DFT results

With r²SCAN, we obtain for the (110) surface of MgPt (P4/mmm) a surface formation energy of 1.61 J/m².
Calculations on LiBiO$_{2}$(OH)$_{2}$ (P2$_{1}$/c, monoclinic) with HSE06 yield a computed direct gap E$_{g}$^dir of 2.38 eV.
With r²SCAN, we obtain for Li$_{3}$Zn$_{2}$Be$_{2}$Al$_{3}$S$_{10}$ (P2$_{1}$, monoclinic) a splitting between the lowest and next conduction bands at the conduction band minimum of 0.43 eV, a smallest energy separation to the next band among states near the valence band maximum of 0.00 eV, a hole effective mass in the lightest direction of 0.99 m_e, an effective hole mass m$_{h}$* along the direction of largest mass of 2.65 m_e, an energy separation between the VBM and the opposite-spin valence band edge of 0.00 eV and a VB1–VB2 splitting at the VBM of 0.08 eV.
With RPA, on RPBE's structures, we obtain for a (1 0 0)-oriented surface of Zr$_{2}$Ta$_{4}$C$_{5}$ (C2/m, monoclinic) (sites: 2) a CO adsorption energy (RPA) of -3.99 eV.